First-principles data

a collision-limit estimate on PBE0-D3(BJ) predicts that the gas-phase reaction Mo(CO)5(NCMe) → Mo(CO)5 + MeCN (NCMe: acetonitrile) (remark: not checked against measurements) has an upper limit of log10 k∞ (k∞ in s⁻¹) at 200 °C of 3.6, an upper limit of log10 k∞ (k∞ in s⁻¹) at 300 °C of 6.1 and an upper limit of log10 k∞ (k∞ in s⁻¹) at 400 °C of 7.8.
r2SCAN with a full core hole gives an O atom (neighbours Ga at 1.88 Å (which has 4 O), Zn at 2.09 Å (4 O), In at 2.21 Å (5 O), Ga at 2.23 Å (5 O); 2.1 Å from the defect) at an O vacancy (charge +2; the missing O was bonded to 1 In and 2 Ga; nearest metals In at 2.0 Å, Ga at 2.3 Å, Ga at 2.5 Å, Ga at 3.5 Å and Ga at 3.7 Å) in a-In–Ga–Zn–O with cation ratio In:Ga:Zn = 2:3:1 (remark: such values missed their lab check; a learned potential made the glass; includes a lasting rearrangement of the glass) an O K-edge absorption onset shift relative to the same atom without the defect of -0.64 eV and a ΔE_centroid (O K-edge XAS, relative to the same atom without the defect) of -0.47 eV.
PBEsol on r2SCAN geometries gives Zn on W's site in amorphous W4N (mean over sites) (remark: not checked against measurements; a learned potential made the glass) a formation energy of the substitutional atom, bulk Zn and W references of 0.45 eV.
harmonic transition-state theory on RPBE//rev-vdW-DF2 predicts that the reaction Rh(acac)(cod)* → Rh(cod)* + acac* on Rh(111) precovered with 11.4 Al per nm² (1.57 nm² cell, acac: acetylacetonate, cod: 1,5-cyclooctadiene) (remark: the layer has a lower arrangement that the search missed; the search may have missed a lower arrangement of the layer; may be too fast, as any rise to the separated fragments isn't counted) has a log10 of the reaction probability per incident gas molecule at 300 °C of 0.0.
HSE06 predicts that a manganese dopant on a lithium site in ferroelectric lithium tantalate (R3c) (remark: this charge state isn't settled) has a nearest-neighbour Mn–O distance, charge state +3 of 1.91 angstrom, a displacement of Mn from the lattice site in charge state +3 of 0.30 angstrom, a nearest-neighbour Mn–O distance, charge state +2 of 1.93 angstrom, a displacement of Mn from the lattice site in charge state +2 of 0.20 angstrom, a nearest-neighbour Mn–O distance, charge state +1 of 2.07 angstrom and a displacement of Mn from the lattice site in charge state +1 of 0.06 angstrom.
ωB97X-D3(BJ) predicts that the gas-phase ligand exchange In(C2H5)2(CH3) + Zn(C2H5)2 → In(C2H5)3 + Zn(C2H5)(CH3) has a first reactant's reacting In–C bond length of 2.16 angstrom, a Mayer bond order of the first reactant's reacting indium–carbon bond of 1.03, a Hirshfeld stockholder charge of the first reactant's indium atom of 0.58 e, a d(Zn–C) of the reacting bond in the second reactant of 1.96 angstrom, a Mayer bond order (MBO) of the reactive Zn–C bond in the second reactant of 0.97 and a Hirshfeld charge of the zinc atom in the second reactant of 0.48 e.
PW6B95-D3(BJ)//ωB97X-D3(BJ) gives the gas-phase ligand exchange Zr(N(CH3)2)4 + BH3 → ZrH(N(CH3)2)3 + BH2N(CH3)2 (remark: not checked against measurements; a lower saddle may exist) a 298 K enthalpy of the transition structure for elementary step 2 of 2 on the singlet PES relative to infinitely separated reactants of -93.9 kJ mol⁻¹.
r²SCAN gives an O atom (bonded to 3 In and 1 Ga; 2.63 Å from the defect) at an O vacancy holding one H (charge +1; as H on metal; the missing O was bonded to 3 In and 1 Ga; nearest metals In at 2.1 Å, Ga at 2.2 Å, In at 2.2 Å, In at 2.5 Å and In at 3.4 Å) in a-InGaO (In:Ga = 3:1) (remark: such values missed their lab check; a learned potential made the glass) a nuclear quadrupole coupling constant C_Q of ¹⁷O of -2.24 MHz and a quadrupolar asymmetry of 0.60.
RPBE on r2SCAN geometries predicts that gold diffusing by the vacancy mechanism in niobium monocarbide (NbC) (Fm-3m) (on Nb's site, paired with a vacancy of Nb) (remark: not checked against measurements; the ideal crystal is unstable in this method; the host rearranges differently round the pair and the lone vacancy) has a solute–vacancy binding energy (positive = attractive) of 1.31 eV.
HSE06 gives In_Hf near the a-HfO2/a-In2O3 interface (0.4 Å into the amorphous HfO2 from interface 1, at a site bonded to 6 O) (remark: one site in one model; a metastable level; not converged with the cell's size; this method missed its lab check) a trap energy E_T − E_V for the 0/-1 transition, with respect to the a-In2O3 valence band of 1.17 eV, an energy from the 0/-1 transition level up to the amorphous In2O3 CBM of 0.87 eV, a trap energy E_T − E_V for the 0/-1 transition, with respect to the a-HfO2 valence band of 1.47 eV and an energy from the 0/-1 transition level up to the amorphous HfO2 CBM of 4.09 eV.
RPBE//rev-vdW-DF2 predicts that atomic chlorine adsorbed on the Si-terminated (111) surface of CoSi2 with 3.6 preadsorbed CO per nm² (1.12 nm² cell) (remark: the same calculation in rev-vdW-DF2 missed its lab check on clean surfaces) has a ΔE_ads (negative for stable adsorption) of -2.83 eV and an adsorption energy difference from the bare surface (positive if weaker) of -0.08 eV.
DD-PBE0 on HSE06 geometries predicts that a chromium dopant on a zirconium site in monoclinic zirconium dioxide (P21/c) (charge +1, spin 1/2, about C1 symmetry, nucleus: Cr with 6 O at 1.62 to 2.28 Å, part of the defect and with the most spin) has an atomic spin population (Voronoi partitioning) of 1.150 electrons.
LC-ωPBE-D3(BJ)/SMD//B3LYP-D4 predicts that the aqueous oxidation of the Si-Sb bond of SiH2(OH)-SbH2 (a cluster model of antimony-doped silicon) by H2O2 with F⁻ (3 further explicit waters, etchant at 1 mol/L, its parts already together, multistep oxidation) (remark: this method missed its lab check) has a ΔG_TS1 referenced to the separate reactants (Si–O bond making and H transfer, T = 25 °C) of 46.7 kJ mol⁻¹, a ΔG(INT1, adduct) at 25 °C relative to separated reactants of 49.1 kJ mol⁻¹, a ΔG(IM2) relative to isolated reactants (bond cleaved, new group on central atom, T = 25 °C) of 35.6 kJ mol⁻¹, a Gibbs energy of the third transition state relative to the separated reactants (Sb-O forms, O-O breaks and 3 H transfers, 25 °C) of 93.3 kJ/mol and a Gibbs free energy change from the separated reactants to the product complex at 25 °C of -404.1 kJ mol⁻¹.
r2SCAN+rVV10 gives rock salt GaN with Cr on 16.7% of the cation sites (stress-free, one quasi-random Ga40Cr8N48 cell) (remark: an electronic state is unsure) a mean q_B(Ga) of 1.76 e, a mean q_B(Cr) of 1.63 e and a mean q_B(N) of -1.74 e.
r2SCAN on HSE06 geometries predicts that the complex formed by a silicon dopant on a hafnium site and a silicon dopant on a hafnium site in HZO (HfZrO4) (Pc) (polar orthorhombic phase, Hf and Zr in alternate (001) planes, charge +1, spin 1/2, about C1 symmetry, nucleus: Zr with 7 O at 2.09 to 2.29 Å, 3.7 Å from the atom with the most spin) (remark: a lower, rearranged state exists) has a quadrupolar coupling constant of ⁹¹Zr of 32.6 MHz and an atomic spin population (Voronoi partitioning) of 0.000 electrons.
RPBE//rev-vdW-DF2 gives the surface reaction HCHO_ads → CH2_ads + O_ads on Ir(111) with 7.8 × 10¹⁴ cm⁻² of preadsorbed Cl (1.03 nm² cell) (remark: not checked against measurements; the layer rearranges into a higher form than its reference, and a lower one may exist; an adsorbed state may be short-lived; the search may have missed a lower arrangement of the layer) a ΔE_rxn (species adsorbed separately) of 1.00 eV.
r2SCAN+rVV10 predicts that polar orthorhombic (Pca21) HfO2 with Al on 12.5% of the cation sites and compensating vacancies on 3.12% of the O sites ((111) film at 0% biaxial strain, one quasi-random Hf28Al4O62 cell, uniform polarization reversal with oxygen crossing the cation planes, through Pbcm) (remark: a more distorted form of the stress-free polar phase is lower) has a volume per cation site at the transition state of 31.87 Å^3 and a calculated band-gap energy (at the transition state) of 3.8 eV.
PBEsol ΔSCF on r2SCAN+rVV10 geometries gives a surface As atom (bonded to 3 Ga, and to Al of the adsorbate; 0.2 Å below the adsorbate-free surface's top heavy atom) beside intact adsorbed AlEt3 on clean GaAs(110) (coverage 0.74 per nm²) (remark: its lab check passed, but had no case like this; partly dissociated, with a bond stretched by over 18%) an As 3d5/2 core-level shift with respect to the substrate line of 0.20 eV.
transition-state theory on r2SCAN+rVV10 with PBEsol's prefactor gives the Ta monomer at an A step (square microfacet) on Hf(0001) (remark: this method missed its lab check on barriers; functionals disagree on its spin; the slab's magnetism may be an artefact) a hop frequency per pathway for crossing the descending step at 25 °C of 2.1e-23 s⁻¹, a hop frequency per pathway for crossing the descending step at 100 °C of 2e-16 s⁻¹, a hop frequency per pathway for crossing the descending step at 250 °C of 1.9e-08 s⁻¹ and a hop frequency per pathway for crossing the descending step at 400 °C of 0.00048 s⁻¹.
r²SCAN gives the complex formed by a nitrogen vacancy defect and a hafnium dopant on a silicon site in β-silicon nitride (on the N site with 3 Si neighbours at a mean 1.74 Å, net spin 0 μB at charge -1 and 1 μB at charge -2, in a metastable form at charge -1) (remark: such values missed their lab check) a 0 K emission peak width (FWHM) for capture of a VBM hole by the -2 charge state of 0.50 eV.
r2SCAN on r2SCAN+rVV10 geometries predicts that a C atom (bonded to 3 C and Y; one of 3 alike) of intact adsorbed Y(EtCp)3 on hydroxylated α-cristobalite SiO2(101) (single silanols, 4.9 OH/nm²) (coverage 0.61 per nm²) has a ground-state partial charge on C from Bader analysis of -0.02 e, a Q_Bader of C (final state, incl. core-hole charge) of -1.24 e, an increase in the adsorbate's Bader electron population with the core hole (an overestimate of the charge transfer) of 0.07 and a full span of initial-state C 1s XPS shifts within the set of like atoms (highest − lowest) of 0.15 eV.
TASK on r2SCAN geometries predicts that 1.56 at.% Cd-substituted Si (Fd-3m, impurity density 7.7×10²⁰ cm⁻³) (periodic array of neutral dopants, at the undoped r2SCAN lattice, no spin-orbit coupling) (remark: not checked against measurements; its carriers are neither clearly free nor bound) has a CBM energy of the doped crystal relative to the pristine CBM, after alignment at the host cores of 0.079 eV, a spectral weight P_Km(k) of the conduction band edge state of 96 %, a CBM weight on Cd of 1.4 % and an energy of the minority-spin conduction band edge relative to the majority-spin edge of 0.018 eV.
r2SCAN+rVV10 predicts that a regular Si-N bond near the interface of nitrided SiO2 on Si0.75Ge0.25(110) strained to Si (0.2 Å into the amorphous SiO2 from interface 1, total charge 0, reaction: Si-N + H2 → Si-H + H-N) (remark: one path at one site in one model; may include a change elsewhere in the stack; not checked against measurements) has an E_IS relative to neutral site + H2(g) of 1.06 eV, a transition-state energy relative to the isolated neutral site and gas-phase H2 of 2.07 eV and a ΔE_FS vs. neutral site + H2(g) of 0.24 eV.
HSE06 (partly with r2SCAN force constants) + T-matrix and Boltzmann transport predicts that a vanadium dopant on an indium site in hexagonal indium nitride (charge +2, no free-carrier scattering, 1e20 defects/cm³, averaged over directions) (remark: the same calculation in r2SCAN missed its lab check on dopants that give free carriers; the defect's scattering is probably a little low; the change in the bonds probably reaches beyond the atoms calculated; from a small supercell, whose images affect the defect strongly) has a lattice thermal conductivity at 300 K with a boundary scattering length of 20 nm of 9.45 W/(m·K), a lattice thermal conductivity at 300 K with a boundary scattering length of 100 nm of 19.6 W/(m·K) and a lattice thermal conductivity at 300 K with a boundary scattering length of 1000 nm of 37.8 W/(m·K).
r2SCAN-D4/SMD//B3LYP-D4 predicts that the aqueous etch step in which OH⁻ breaks the Si-O bond of the Si(C2H5)(CH3)2-OSiH3 cluster (a model for a silylated oxide or low-k layer) (3 further explicit waters, etchant at 1 mol/L, associative path) (remark: this method missed its lab check) has a free energy of the pre-reaction complex with respect to the isolated reactants at 25 °C of 28.7 kJ mol⁻¹, a free energy of the Si–O bond-forming transition state TS1 relative to the isolated reactants at 25 °C of 70.2 kJ mol⁻¹, a ΔG_IM relative to the sum of the isolated reactants (adduct intermediate, T = 25 °C) of 68.3 kJ mol⁻¹, a ΔG of TS2 vs. separated reactants (Si–O cleavage, 25 °C) of 72.2 kJ mol⁻¹ and a Gibbs free energy change from the separated reactants to the product complex at 25 °C of -2.6 kJ mol⁻¹.
binary-encounter-Bethe (BEB) theory on Hartree-Fock orbitals with an ωB97M-V threshold predicts that gaseous InH(NMe3) (name: hydrido(trimethylamine)indium) (remark: this method missed its lab check) has a peak electron-impact TICS of 15.4 Å².
ωB97X-D3(BJ) gives the reactant complex of the gas-phase ligand exchange Ir(Me-amd)(CO)2 + AlCl3 → IrCl(CO)2 + Al(Me-amd)Cl2 (singlet; Me-amd: N,N'-dimethylacetamidinate) a ΔS(298 K, 1 bar) relative to separated reactants of -195.1 J/(mol K) and an overall charge on the first reactant's atoms by Hirshfeld (stockholder) partitioning of 0.37 e.
LAK on r2SCAN geometries gives an In atom (bonded to 6 O at 2.13 to 2.52 Å) in amorphous In-Ga-Zn oxide (In:Ga:Zn = 3:2:1) (defect-free, quenched sample 5) (remark: such values missed their lab check, which had only other elements; a learned potential made the glass) a quadrupole coupling constant C_Q of ¹¹⁵In of -81 MHz.
r²SCAN gives a regular Ge-Ge bond plus F near the nitrided-GeO2-on-Ge(001) interface (1.1 Å into the Ge from interface 2) (remark: one site in one model; the passivant doesn't stay bonded at the defect; not checked against measurements) a binding energy relative to an isolated F atom with the Fermi level at the Ge conduction band minimum (positive = bound) of 3.47 eV.
DD-PBE0 on HSE06 geometries predicts that the complex formed by a boron dopant on a silicon site and an aluminum dopant on a silicon site in disilicon dinitride oxide (Si2N2O) (Cmc21) (charge 0, spin 1, about C1 symmetry, nucleus: Si with 1 O at 1.60 Å and 3 N at 1.70 to 1.81 Å, 4.29 Å from the atom with the most spin) has an atomic spin population (Voronoi partitioning) of -0.002 electrons.
r2SCAN+rVV10 gives the reaction O-H* + SiH3(NiPr2) → O-SiH3* + HNiPr2 (first ligand exchange) on 4H-SiC(0001) saturated with OH, one on every outermost Si atom (0.98 nm² cell) (remark: not checked against measurements; on the hexagonally stacked one of this polytype's two terraces; the by-product is still bonded) an E_rxn with the gaseous product still adsorbed, relative to the separated reactants of -0.35 eV.
HSE06 gives a near-interface interstitial O atom in the Al2O3-on-Al0.25Ga0.75N(0001) stack (3.8 Å into the amorphous Al2O3 from interface 1, the Ga face, (0001), of Al0.25Ga0.75N against Al2O3, bonded to 2 Al + 1 O at charge 0, bonded to 3 Al at charge -2) (remark: one site in one model; this method missed its lab check; includes rebonding) a mass-weighted structural difference between the equilibrium geometries in charge states 0 and -2 of 7.3 amu^½ Å.